PBEsol run on epsilon-TaN in #189, (101̄0) slab, slab thickness = 16.5 Å finished: mean distance to the nearest neighbour = 2.076 Å, distance between the film's outermost nuclei = 14.61 Å, shortest distance between two atoms = 2.036 Å
r2SCAN run on α-GeS, Li at the Ge position, 6.25% Li doping finished: calculated widest gap near the Fermi level = 1.410 eV, calculated gap between filled and empty levels = 0.000 eV; vs measured: undoped GeS (Pnma): band gap 1.6 eV